* hydroxylated α-Al$_2$O$_3$(0001) surface with 15.3 bridging OH groups per nm², N atom (in a molecule with no bond to the surface; bonded to C and W; one of 2 alike) of intact adsorbed W(NtBu)2(NMe2)2, adsorbed at a surface density of 0.73 × 10¹⁴ per cm²: PBEsol ΔSCF on r2SCAN+rVV10 geometries (remark: its lab check passed, but had no case like this) N 1s BE (vs. E$_{vac}$ of the adsorbate-free surface, one-point calibration to experiment) 401.61 eV
* hydroxylated (0001) surface of wurtzite ZnO with 5.6 bridging OH groups per nm², N atom (in C2H7GaNO; bonded to 2 C and Ga, and to Zn of the surface) of the adsorbed product of the step O-Ga(NMe2)2* + H2O → O-Ga(NMe2)(OH)* + HNMe2 (earlier: Ga(NMe2)3 monomer binds at O-H and loses NMe2 as HNMe2), adsorbed at a surface density of 0.92 × 10¹⁴ per cm²: HSE06 ΔSCF on r2SCAN+rVV10 geometries (remark: its lab check passed, but had no case like this; the slab has an unscreened polarization field; the slab's own field lowers the top's lines by roughly 0.2 eV against the substrate's; the product may have lower forms) N 1s BE (vs. E$_{vac}$ of the adsorbate-free surface, one-point calibration to experiment) 401.77 eV
* bare Mo(110) surface, N atom (bonded to 2 C and Ta) of intact adsorbed Ta(NtBu)(NEt2)3, adsorbed at a surface density of 0.65 × 10¹⁴ per cm²: RPBE ΔSCF on r2SCAN+rVV10 geometries (remark: its lab check passed, but had no case like this) N 1s core-level binding energy relative to E$_F$ (calibrated against one experimental peak) 397.94 eV
* (10$\bar{1}$0) surface of AlN with one NH$_2$ group bound to each outermost aluminum atom and one hydrogen atom to each outermost nitrogen atom, surface N atom (bonded to 2 H and Al, and to W of the adsorbate; donating an H bond to N; 0.2 Å above the adsorbate-free surface's top heavy atom) beside reacted WF6 (split into F5H2NW (with NH2 from the slab, on N) and F (on Al)), adsorbed at a surface density of 1.08 × 10¹⁴ per cm²: PBEsol ΔSCF on r2SCAN+rVV10 geometries (remark: its lab check passed, but had no case like this; other products may be lower) N 1s BE (vs. E$_{vac}$ of the adsorbate-free surface, one-point calibration to experiment) 402.53 eV, nitrogen 1s core-electron binding energy shift (ΔCEBE) from the same level in the substrate 1.59 eV
* bare β-Si3N4(0001), N atom (in H6NSi3; bonded to 3 Si) of reacted trisilylamine (split into H6NSi3 (on N and Si) and 3 × H (on Si)), coverage 0.67 per nm²: HSE06 ΔSCF on r2SCAN+rVV10 geometries (remark: its lab check passed, but had no case like this; the surface is metastable, as it has a lower form; other products may be lower) N 1s BE (vs. E$_{vac}$ of the adsorbate-free surface, one-point calibration to experiment) 404.16 eV, nitrogen 1s core-electron binding energy shift (ΔCEBE) from the same level in the substrate 1.50 eV
* Si$_{0.5}$Ge$_{0.5}$(100)-(2×1) slab whose dimer atoms each carry one Cl, N atom (in C6H16NSi; bonded to 2 C and Si) of reacted SiH3(NiPr2) (split into C6H16ClNSi (with Cl from the slab, with no bond to the surface) and H (on Ge)), adsorbed at a surface density of 0.82 × 10¹⁴ per cm²: PBEsol ΔSCF on r2SCAN+rVV10 geometries (remark: its lab check passed, but had no case like this; one random arrangement of the alloy; other products may be lower) N 1s BE (vs. E$_{vac}$ of the adsorbate-free surface, one-point calibration to experiment) 403.42 eV
* bare NiSi(010), in the setting Pnma, whose b is the shortest axis, N atom (in C6H18N3Sn; bonded to 2 C and Sn) of reacted Sn(NMe2)4 (split into C6H18N3Sn (on Ni and Si) and C2H6N (on Si)), coverage 0.44 per nm²: r2SCAN ΔSCF on r2SCAN+rVV10 geometries (remark: its lab check passed, but had no case like this; the thin slab distorts; the surface is metastable, as it has a lower form; other products may be lower; a charge-transfer final state, so the main line may lie higher) N 1s core-level binding energy relative to E$_F$ (calibrated against one experimental peak) 398.01 eV
* hydroxylated m-HfO$_2$($\bar{1}$11) slab with 2.3 singly coordinated and 2.3 bridge-bonded OH groups per nm² of surface, N atom (bonded to H and 2 C, and to Hf of the surface; donating an H bond to O) of intact adsorbed HNEtMe, adsorbed at a surface density of 0.76 × 10¹⁴ per cm²: r2SCAN ΔSCF on r2SCAN+rVV10 geometries (remark: its lab check passed, but had no case like this) N 1s BE (vs. E$_{vac}$ of the adsorbate-free surface, one-point calibration to experiment) 404.32 eV
* Si(100)-(2×1), with one F on each dimer atom, N atom (bonded to 2 C and Ti, and to Si of the surface) of intact adsorbed Ti(NMe2)4, coverage 0.85 per nm²: PBEsol ΔSCF on r2SCAN+rVV10 geometries (remark: its lab check passed, but had no case like this; partly dissociated, with a bond stretched by over 18%; at best metastable, as a reacted form is lower) N 1s BE (vs. E$_{vac}$ of the adsorbate-free surface, one-point calibration to experiment) 404.98 eV
* bare Ir(111) surface, N atom (bonded to 2 C and Ta) of intact adsorbed Ta(NtBu)(NEt2)3, adsorbed at a surface density of 0.63 × 10¹⁴ per cm²: r2SCAN ΔSCF on r2SCAN+rVV10 geometries (remark: its lab check passed, but had no case like this) N 1s core-level binding energy relative to E$_F$ (calibrated against one experimental peak) 397.76 eV
* hydroxylated hexagonal La2O3(0001), with 10.0 OH per nm², N atom (in C6H18N3Ta; bonded to 2 C and Ta; N-C 1.44 to 1.45 Å, N-Ta 2.04 Å) of the adsorbed product of the step O-H* + O-Ta(NMe2)4* → (O)2Ta(NMe2)3* + HNMe2 (earlier: Ta(NMe2)5 binds at O-H and loses NMe2 as HNMe2), coverage 0.83 per nm²: HSE06 ΔSCF on r2SCAN+rVV10 geometries (remark: its lab check passed, but had no case like this; one of several forms of this termination; the surface is metastable, as it has a lower form; the product may have lower forms; a little less sure, as it converged slowly) N 1s BE (vs. E$_{vac}$ of the adsorbate-free surface, one-point calibration to experiment) 401.25 eV
* bare Pd(111), N atom (bonded to 2 H and C) of intact adsorbed aniline, coverage 0.95 per nm²: PBEsol ΔSCF on r2SCAN+rVV10 geometries (remark: its lab check passed, but had no case like this) N 1s core-level binding energy relative to E$_F$ (calibrated against one experimental peak) 399.02 eV
* a-HfO$_2$ between two Ti$_3$AlC(001) contacts, added N atom (bonded to 3 Ti at 2.01 to 2.34 Å, 2 Al at 2.07 to 2.09 Å and 1 Hf at 2.34 Å; 0.3 Å outside the electrode's outer plane) at interstitial N (0.3 Å outside the electrode's outer plane) in a stack: r2SCAN ΔSCF (remark: atoms' shifts narrowly missed their lab check; one small model of the interface; the stack's own moments are left out; the oxide's binding energies are probably too high) Fermi-level-referenced N 1s binding energy (calibrated with one measured line) 397.17 eV
* amorphous SiO$_2$ film with TaN(001) top and bottom electrodes and 4.0 × 10¹⁴ cm⁻² of extra oxygen, added N atom (bonded to 1 Si at 1.69 Å and 1 Ta at 1.78 Å with an angle of 129°; 2.0 Å into the amorphous SiO2 from the electrode's outer plane) at interstitial N (2.0 Å into the amorphous SiO2 from the electrode's outer plane) in a stack: LAK ΔSCF on r2SCAN geometries (remark: atoms' shifts narrowly missed their lab check; one small model of the interface; atoms move off their sites) Fermi-level-referenced N 1s binding energy (calibrated with one measured line) 395.93 eV, shift in the nitrogen 1s binding energy from its average in the interior of the electrode in the structure without the defect -2.07 eV
* clean (100) surface of germanium with p(2×2) ordering of buckled dimers, N atom (in C2H6N; bonded to 2 C, and to Ge of the surface) of reacted Ta(NMe2)5 (split into C8H24N4Ta (on Ge) and C2H6N (on Ge)), adsorbed at a surface density of 0.78 × 10¹⁴ per cm²: HSE06 ΔSCF on r2SCAN+rVV10 geometries (remark: its lab check passed, but had no case like this; other products may be lower) N 1s BE (vs. E$_{vac}$ of the adsorbate-free surface, one-point calibration to experiment) 402.48 eV
* orthorhombic Hf0.5Zr0.5O2(100) on amorphous SiO2, added N atom (bonded to 1 Si at 1.63 Å, 1 Hf at 2.05 Å and 1 Zr at 2.06 Å; 0.3 Å into the orthorhombic Hf0.5Zr0.5O2 from the interface) at an O vacancy with added N (charge -1; 0.3 Å into the orthorhombic Hf0.5Zr0.5O2 from the interface) in a stack: HSE06 ΔSCF (remark: atoms' shifts narrowly missed their lab check; one small model of the interface; the alloy is an ordered stand-in) core-level N 1s binding energy (from the valence band maximum of orthorhombic Hf0.5Zr0.5O2, calibrated to one measured line) 392.45 eV
* pristine monoclinic ZrO$_2$($\bar{1}$11), N atom (bonded to 2 C and Sn, and to Zr of the surface; one of 2 alike) of intact adsorbed Sn(NMe2)4, adsorbed at a surface density of 0.75 × 10¹⁴ per cm²: r2SCAN ΔSCF on r2SCAN+rVV10 geometries (remark: its lab check passed, but had no case like this) N 1s BE (vs. E$_{vac}$ of the adsorbate-free surface, one-point calibration to experiment) 402.96 eV
* Ru(0001), with a full layer of H in fcc hollows, N atom (in C12H33HfN4, which has no bond to the surface; bonded to 2 C and Hf; one of 3 alike) of reacted Hf(NEtMe)4 (turned into C12H33HfN4 (with H from the slab, with no bond to the surface)), coverage 0.63 per nm²: PBEsol ΔSCF on r2SCAN+rVV10 geometries (remark: its lab check passed, but had no case like this; other products may be lower; the hole is probably overscreened in this small cell) N 1s core-level binding energy relative to E$_F$ (calibrated against one experimental peak) 399.01 eV
* pristine (010) facet of β-phase Ga$_2$O$_3$, N atom (bonded to 2 C and Hf) of intact adsorbed Hf(NMe2)4, adsorbed at a surface density of 0.73 × 10¹⁴ per cm²: PBEsol ΔSCF on r2SCAN+rVV10 geometries (remark: its lab check passed, but had no case like this; the surface is metastable, as it has a lower form; partly dissociated, with a bond stretched by over 18%; a bond of the surface opens) N 1s BE (vs. E$_{vac}$ of the adsorbate-free surface, one-point calibration to experiment) 403.80 eV
* TiN(111)–orthorhombic Hf$_{0.5}$Zr$_{0.5}$O$_2$–TiN(111) sandwich structure with its oxygen content raised by 5.6 atoms/nm², added N atom (bonded to 3 Ti at 2.07 to 2.26 Å and 2 Hf at 2.09 to 2.26 Å; 1.5 Å outside the electrode's outer plane that the polarization points towards) at interstitial N (1.5 Å outside the electrode's outer plane that the polarization points towards) in a stack: PBEsol ΔSCF on r2SCAN geometries (remark: atoms' shifts narrowly missed their lab check; one small model of the interface; the oxide has a head-to-head domain wall; includes a wider rearrangement of the stack) Fermi-level-referenced N 1s binding energy (calibrated with one measured line) 397.42 eV, shift in the nitrogen 1s binding energy from its average in the interior of the electrode in the structure without the defect 0.18 eV, initial-state term of the N 1s XPS chemical shift, measured from the mean peak position within the electrode of the model without the defect -0.05 eV, final-state contribution to the N 1s core-level shift relative to the mean line inside the electrode without the defect 0.23 eV
* clean GaN(10$\bar{1}$0) surface, surface N atom (bonded to 3 Ga, and to Si of the adsorbate; 0.2 Å above the adsorbate-free surface's top heavy atom) beside reacted SiHCl3 (split into Cl2HSi (on Ga and N) and Cl (on Ga)), adsorbed at a surface density of 1.01 × 10¹⁴ per cm²: r2SCAN ΔSCF on r2SCAN+rVV10 geometries (remark: its lab check passed, but had no case like this; other products may be lower) N 1s BE (vs. E$_{vac}$ of the adsorbate-free surface, one-point calibration to experiment) 402.69 eV, nitrogen 1s core-electron binding energy shift (ΔCEBE) from the same level in the substrate 0.90 eV, N 1s initial-state shift vs. the substrate line 0.57 eV, final-state contribution to the N 1s core-level shift relative to the substrate peak 0.33 eV
* bare TiN(100), surface N atom (bonded to 5 Ti, and to C of the adsorbate; 0.1 Å below the adsorbate-free surface's top heavy atom) beside intact adsorbed CF, coverage 0.86 per nm²: RPBE ΔSCF on r2SCAN+rVV10 geometries (remark: its lab check passed, but had no case like this; at best metastable, as a reacted form is lower) N 1s core-level binding energy relative to E$_F$ (calibrated against one experimental peak) 397.97 eV, nitrogen 1s core-electron binding energy shift (ΔCEBE) from the same level in the substrate 0.75 eV
* amorphous InGaZnO$_4$ with 6.9 OH groups/nm², N atom (in C2H7GaNO; bonded to 2 C and Ga, and to Ga of the surface) of the adsorbed product of the step O-Ga(NMe2)2* + H2O → O-Ga(NMe2)(OH)* + HNMe2 (earlier: Ga(NMe2)3 monomer binds at O-H and loses NMe2 as HNMe2), adsorbed at a surface density of 0.86 × 10¹⁴ per cm²: r2SCAN ΔSCF on r2SCAN+rVV10 geometries (remark: its lab check passed, but had no case like this; one small patch, and a learned potential made the glass; the surface is metastable, as it has a lower form; the product may have lower forms) N 1s BE (vs. E$_{vac}$ of the adsorbate-free surface, one-point calibration to experiment) 404.02 eV
* dried amorphous SiO2, with strained, exposed Si and 1.4 free OH per nm², N atom (bonded to 2 H and C, and to Si of the surface; donating an H bond to O) of intact adsorbed (3-aminopropyl)triethoxysilane, coverage 0.69 per nm²: PBEsol ΔSCF on r2SCAN+rVV10 geometries (remark: its lab check passed, but had no case like this; one small patch, and a learned potential made the glass; the surface is metastable, as it has a lower form) N 1s BE (vs. E$_{vac}$ of the adsorbate-free surface, one-point calibration to experiment) 406.91 eV
* OH-terminated anatase TiO$_2$(001) (4.7 terminal OH nm⁻²), N atom (bonded to N and C) of intact adsorbed benzotriazole, adsorbed at a surface density of 0.78 × 10¹⁴ per cm²: HSE06 ΔSCF on r2SCAN+rVV10 geometries (remark: its lab check passed, but had no case like this; the real surface's full reconstruction is left out) N 1s BE (vs. E$_{vac}$ of the adsorbate-free surface, one-point calibration to experiment) 405.46 eV
* nitrided SiO$_2$/4H-SiC(11$\bar{2}$0), N atom (bonded to 3 Si at 1.75 to 1.77 Å; 3.6 Å from the defect's centre; 0.9 Å into the 4H-SiC from the interface) at interstitial H (charge -1; 3.8 Å into the 4H-SiC from the interface) in a stack: r2SCAN ΔSCF on HSE06 geometries (remark: atoms' shifts narrowly missed their lab check; one small model of the interface) binding-energy separation between the N 1s core level and the 4H-SiC VBM (calibrated with one measured line) 395.88 eV
* monoclinic ZrO$_2$(010) sandwiched between TiN(001) electrodes with an excess of 5.5 O atoms/nm², N atom (bonded to 5 Ti at 1.97 to 2.37 Å; 3.1 Å from the defect's centre; in the electrode's outer plane) at O on N's site (in the electrode's outer plane) in a stack: r2SCAN ΔSCF (remark: atoms' shifts narrowly missed their lab check; one small model of the interface) Fermi-level-referenced N 1s binding energy (calibrated with one measured line) 396.30 eV, shift in the nitrogen 1s binding energy from its average in the interior of the electrode in the structure without the defect -0.88 eV
* bare Ta(110) surface, N atom (in C2H6N; bonded to 2 C, and to 2 Ta of the surface) of the adsorbed product of the step Hf(NMe2)4 → Hf(NMe2)3* + NMe2*, adsorbed at a surface density of 0.81 × 10¹⁴ per cm²: RPBE ΔSCF on r2SCAN+rVV10 geometries (remark: its lab check passed, but had no case like this; the product may have lower forms) N 1s core-level binding energy relative to E$_F$ (calibrated against one experimental peak) 398.60 eV
* monoclinic HfO$_2$(010) sandwiched between TiN(001) electrodes with an excess of 7.5 O atoms/nm², added N atom (bonded to 1 N at 1.40 Å and 3 Ti at 2.04 to 2.16 Å; in the electrode's outer plane) at interstitial N (in the electrode's outer plane) in a stack: LAK ΔSCF on r2SCAN geometries (remark: atoms' shifts narrowly missed their lab check; one small model of the interface; includes a wider rearrangement of the stack) Fermi-level-referenced N 1s binding energy (calibrated with one measured line) 397.34 eV, shift in the nitrogen 1s binding energy from its average in the interior of the electrode in the structure without the defect 0.34 eV
* bare Al(111) surface, N atom (in N2, which has no bond to the surface; bonded to N; one of 2 alike) of reacted N2O (split into N2 (with no bond to the surface) and O (on Al)), adsorbed at a surface density of 0.91 × 10¹⁴ per cm²: RPBE ΔSCF on r2SCAN+rVV10 geometries (remark: its lab check passed, but had no case like this; other products may be lower; a charge-transfer final state, so the main line may lie higher) N 1s core-level binding energy relative to E$_F$ (calibrated against one experimental peak) 400.35 eV